Compound; Space group; Case; Functional; Remark; Result
cubic In2O3; -; point defect Ta(In), C2-symmetric In site, charge +2; HSE06; -; "minimum principal value of the onsite force-constant tensor Φ_ii of the tantalum atom 29.7 eV/Å²; on-site force constant of Ta along the intermediate principal axis 32.2 eV/Å²; on-site force constant of Ta along the stiffest direction 33.8 eV/Å²"
Ta2N; P-3m1; (10-10) top surface, current along [-12-10], single crystal with fully diffuse surfaces; r²SCAN + a Boltzmann size-effect model; "not checked against measurements; its bulk resistivity comes from a calculation that missed its lab check"; "thin-film resistivity at 295 K and 5 nm thickness 32.1 micro-ohm cm; thin-film resistivity at 295 K and 10 nm thickness 27.0 micro-ohm cm; thin-film resistivity at 295 K and 20 nm thickness 24.5 micro-ohm cm"
Ni_Al in Al3Ti(110) (Al termination, depth 5.4 Å); -; -; rev-vdW-DF2; -; "h_Ni above the clean-surface top atomic plane -5.40 Å; displacement Δr of Ni from its nominal lattice site 0.05 Å; r(Ni–nearest Al) 2.59 Å; r(Ni–nearest Ti) 2.84 Å; Bader charge on Ni -1.26 e; largest host-lattice atomic displacement u_max 0.16 Å"
amorphous InGaZnO4; -; In atom (bonded to 5 O at 2.07 to 2.26 Å), defect-free, quenched sample 7; r²SCAN with semicore states; "such values missed their lab check, which had only other elements; a learned potential made the glass"; indium-115 quadrupolar coupling C_Q -188 MHz
gas-phase reaction BH2N(C(CH3)(NCH(CH3)2))(CH(CH3)2) → CH3CH(CH3)NC(CH3)NC(CH3)CH3 + BH3; -; -; PBE0-D3(BJ); not checked against measurements; "ΔH_r(T = 298 K) 255.8 kJ mol⁻¹; entropy change of the reaction at 298 K and 1 bar 156 J/(mol K)"
OH/H-terminated Si(100)-(2×1) (one of each per dimer, all OH on the same side of the dimer row); -; reaction O-H* + AlCl3 → O-AlCl2* + HCl (first ligand exchange), 1.18 nm² cell; HSE06-D3(BJ)//r²SCAN+rVV10; r2SCAN+rVV10 missed its lab check on barriers; "intrinsic activation energy (adsorbed state to transition state) 0.98 eV; relative energy of the TS (separated reactants = 0) -1.08 eV; reverse energy barrier from the product state before desorption 0.57 eV"
zinc blende GeSi; -; point defect Li(i), ordered model, charge +1; r2SCAN; -; "distance between Li and its 4 nearest Ge neighbours 2.49 Å; Li–Ge bond-stretching stiffness for each of the 4 Ge atoms closest to Li 2.5 eV/Å²; distance between Li and its 6 nearest Si neighbours 2.80 Å; Li–Si bond-stretching stiffness for each of the 6 Si atoms closest to Li 0.9 eV/Å²"
amorphous SiO2 with 4.1 OH/nm²; -; "reaction O-[C4H12NSi]* + MoO2Cl2 → O-MoOCl2(O[C4H12NSi])* at a full inhibitor layer of bis(dimethylamino)dimethylsilane (bound by SiMe2(NMe2)2 + H* → SiC4H12N* + C2H7N; 2.1 per nm²), less one molecule per cell,, 1.45 nm² cell"; rev-vdW-DF2//r²SCAN+rVV10; "not checked against measurements; one patch of a glass that a learned potential made; the reference layer relaxed to a lower form; the slab has a lower form"; reaction energy from the separated reactants to the adsorbed products -0.22 eV
fragmentation of adsorbed Mo(CO)4 into Mo(CO)3 and CO adspecies on Si-terminated Mo5Si3(110); -; -; r²SCAN+rVV10//rev-vdW-DF2; this method puts whole depositions too far uphill; surface reaction energy ΔE, each adsorbate in its own cell -0.31 eV
amorphous Si3N4 with 4.3×10¹⁴ cm⁻² NH2 and 4.3×10¹⁴ cm⁻² NH; -; reaction NH2* + nPrCOOH → C4H7O2* + NH3 (nPrCOOH = butanoic acid), 1.16 nm² cell; ωB97M-V//r²SCAN+rVV10; "not checked against measurements; its edge-sharing tetrahedra may be unusually reactive; one patch of a glass that a learned potential made; the slab has a lower form"; "reaction energy from the separated reactants to the adsorbed products -1.06 eV; reaction energy including product desorption, relative to the separated reactants -0.83 eV; product desorption energy 0.24 eV"
aqueous conversion of [Fe(CN)2(H2O)4] (octahedral, quintet, ligand bound by 2 C) to [Fe(CN)2(H2O)3] (trigonal bipyramidal, quintet, ligand bound by 2 C); -; "balanced by liquid water; ligand, in any protonation state: cyanide"; ωB97M-V/SMD//B3LYP-D4 with no outer waters; not checked against measurements; ΔG° at 25 °C -2.3 kJ mol⁻¹
adsorbed Si2Cl6 on the Si-terminated (011) facet of IrSi (axes chosen so that b < a < c); -; -; rev-vdW-DF2; this method missed its lab check; "E_ad (negative = bound) -0.56 eV; formation energy relative to HCl(g), SiH4(g) and H2(g) -5.31 eV"
gas-phase reaction Hf(NMe2)3(OCH2CF3) → Hf(NMe2)3 + OCH2CF3; -; -; a collision-limit estimate on ωB97M(2)//PBE0-D3(BJ); not checked against measurements; "upper limit of log10 k∞ (k∞ in s⁻¹) at 200 °C -38.6; upper limit of log10 k∞ (k∞ in s⁻¹) at 300 °C -28.3; upper limit of log10 k∞ (k∞ in s⁻¹) at 400 °C -21.1"
gas-phase reaction e + Ru(CO)2(NH3) → NH3⁺ + Ru(CO)2 + 2e; -; -; B2GP-PLYP-D3(BJ)//ωB97X-D3(BJ); not checked against measurements; thermochemical threshold at 0 K 11.60 eV
the gas-phase dissociative electron attachment e⁻ + SnO(OH) → SnO + OH⁻; -; -; CCSD(T)//ωB97X-D3(BJ); not checked against measurements; thermochemical threshold at 0 K -0.04 eV
neutral As atom interacting with a neutral W atom in vacuum; -; lowest electronic state found, the interaction energy over the bare nuclei's repulsion; scalar-relativistic r²SCAN; "not checked against measurements; lacks spin-orbit coupling, which matters here"; "interatomic screening function at 1 Å separation 0.00530; interatomic screening function at 1.1 Å separation 0.00371; interatomic screening function at 1.2 Å separation 0.00259; interatomic screening function at 1.3 Å separation 0.00180; interatomic screening function at 1.4 Å separation 0.00121; interatomic screening function at 1.5 Å separation 0.000763"
the gas-phase dissociative electron attachment e⁻ + MoO2FCl → MoO2F⁻ + Cl; -; -; B2GP-PLYP-D3(BJ)//ωB97X-D3(BJ); not checked against measurements; thermochemical threshold at 0 K 2.23 eV
romarchite (SnO); -; point defect Cr(Sn), with the pure elements as reservoirs; HSE06; "an unsure finite-size correction; a hybrid suits this metal reservoir poorly; not checked against measurements"; "defect formation energy at mid-gap -1.16 eV; lowest-formation-energy charge state at midgap 0.00 e; defect formation energy ΔH_D,q (q = 0, E_F = E_V) -1.16 eV"
cubic Y2O3; -; (Al(Y) + H(i)) complex, in its lowest form at each charge; HSE06; "the pair may not be bound; not checked against measurements"; "thermodynamic transition level ε(+1/-1) relative to the valence band maximum at a hydrostatic volumetric strain of -1.5% 3.785 eV; thermodynamic transition level ε(+1/-1) relative to the valence band maximum at a hydrostatic volumetric strain of +1.5% 3.845 eV; defect level (+1/-1) above E_v with -2% biaxial strain in the (001) plane, in the energetically preferred orientation 3.774 eV; defect level (+1/-1) above E_v with +2% biaxial strain in the (001) plane, in the energetically preferred orientation 3.816 eV; (+1/-1) charge transition level above the VBM at -1% strain under uniaxial stress along [110], most favorable defect orientation 3.804 eV; (+1/-1) charge transition level above the VBM at +1% strain under uniaxial stress along [110], most favorable defect orientation 3.830 eV"
gaseous InC8H18NO, the monomer of In2(C6H12NO)2(Me)4 (C6H12NO has SMILES CC([O-])=NC(C)(C)C); -; from the crystal with space group P-1, hypothetical packing copied from the Al analogue; rev-vdW-DF2; -; "permanent dipole moment 2.44 D; harmonic frequency of the softest vibrational mode 26 cm⁻¹"
a-In–Ga–Zn–O with cation ratio In:Ga:Zn = 1:3:2; -; O atom (bonded to 2 Ga and 1 Zn at 1.83 to 1.98 Å), defect-free, quenched sample 1; HSE06 on r²SCAN geometries; "such values missed their lab check; a learned potential made the glass"; ¹⁷O quadrupolar coupling constant C_Q 5.70 MHz
Pca2₁ Hf0.5Zr0.5O2 with 6.25% Sc on cation sites, compensated by vacancies on 1.56% of O sites; -; clamped to the polar phase's (111) plane at 0% biaxial strain, in its own lowest orientation, one quasi-random Hf15Zr15Sc2O63 cell; r²SCAN+rVV10; -; "effective coordination number of Sc 6.2; mean interatomic distance from Sc to its bonded neighbors 2.136 Å; effective coordination number of Hf 6.7; mean interatomic distance from Hf to its bonded neighbors 2.130 Å; effective coordination number of Zr 6.7; mean interatomic distance from Zr to its bonded neighbors 2.142 Å"
O-transfer step from adsorbed HCHO to the Cu(111) surface, HCHO* → CH2* + O*; -; -; RPBE//rev-vdW-DF2; not checked against measurements; surface reaction energy ΔE, each adsorbate in its own cell 0.58 eV
the gas-phase dissociative electron attachment e⁻ + CHBrI → CHI⁻ + Br; -; -; B2GP-PLYP-D3(BJ)//ωB97X-D3(BJ); not checked against measurements; thermochemical threshold at 0 K 1.39 eV